{"formula": "wurtzite BP", "sg": "P63mc", "case": "+1.6% uniaxial strain along [11-20]", "xc": "DFT (PBEsol)", "lowest Γ-point phonon frequency excluding acoustic modes (imaginary reported as negative) [cm-1]": 208.0}